Simulation summary

gas-phase abstraction WH2Cp2 + NH2 → WHCp2 + NH3; ωB97X-D3(BJ); charge on W in the first product from Hirshfeld population analysis: 0.20 e; d(N–H) of the new bond in the second product: 1.01 Å; Mayer bond order (MBO) of the newly formed N–H bond in the second product: 1.00; net charge on N in the second product from Hirshfeld population analysis: -0.33 e
gaseous AlCl3; PBE0-D3(BJ); molecular dipole: 0.00 D; orbital energy of the HOMO: -9.40 eV; calculated frontier orbital energy gap: 7.90 eV; ZPVE: 12.7 kJ/mol; molar entropy under standard conditions of pressure, 298 K: 313 J/(mol K); harmonic frequency of the strongest IR band: 624 cm⁻¹